Simulation summary

Crystal & Space group & Case & Method & Bader charge of Pt in the lowest-energy configuration [e] & m_Pt, lowest-energy state [μ_B] & Defect relaxation volume in the ground state [Å^3] & Shortest Pt–B interatomic distance in the most stable configuration [Å] & Shortest Pt–Zr interatomic distance in the most stable configuration [Å] \\
\hline
ZrB₂ & P6/mmm & vacancy-mediated platinum diffusion, on Zr's site, paired with a vacancy of Zr & DFT-r2SCAN & -0.35 & 0 & -3.5 & 2.21 & 2.84 \\